compound, case, theory, remark, thermochemical threshold at 0 K [eV]
gas-phase dissociative electron attachment e⁻ + Cr(CO)4(NCMe) → Cr(CO)3(NCMe)⁻ + CO, NCMe: acetonitrile, ωB97M-V//ωB97X-D3(BJ), not checked against measurements; the double hybrid and the other functionals disagree, -0.31
gas-phase ion-pair formation e⁻ + NbCl5(SMe2) → NbCl5⁻ + Me2S⁺ + e⁻, -, ωB97M-V//ωB97X-D3(BJ), not checked against measurements, 6.01